Calculated properties

| crystal | case | functional | remark | isotropic ⁷³Ge hyperfine coupling a [MHz] | axial ⁷³Ge hyperfine coupling b (A∥ = a + 2b) [MHz] |
|---|---|---|---|---|---|
| germanium | substitutional chromium dopant, at the measured lattice, charge 0, spin 1, about Td symmetry, nucleus: Ge with 3 Ge at 2.45 Å and 1 Cr at 2.48 Å, 2.48 Å from the atom with the most spin, mean of 4 alike | r²SCAN on HSE06 geometries | may be spin-contaminated; the isotropic part lacks core polarization | 32.1 | 4.05 |
| rutile germania | nitrogen–nitrogen defect pair (N_O–N_O), charge -1, spin 1/2, about C1 symmetry, nucleus: Ge with 2 N at 1.83 to 1.91 Å and 4 O at 1.89 to 2.00 Å, 1.91 Å from the atom with the most spin | PBEsol on HSE06 geometries | the isotropic part lacks core polarization | 16.2 | 0.36 |